{"compound": "bare Ta(110) surface", "system": "N atom (in C2H6N; bonded to 2 C, and to 2 Ta of the surface) of the adsorbed product of the step Hf(NMe2)4 → Hf(NMe2)3* + NMe2*, adsorption density 0.81 nm⁻²", "method": "r²SCAN on r²SCAN+rVV10 geometries", "remark": "the product may have lower forms", "Bader charge on N in the ground state [e]": -1.30, "Bader atomic charge q(N) in the core-hole final state, hole charge counted [e]": -1.23, "ΔN_Bader of the adsorbate (core-hole state minus ground state, overestimates charge transfer)": 0.55}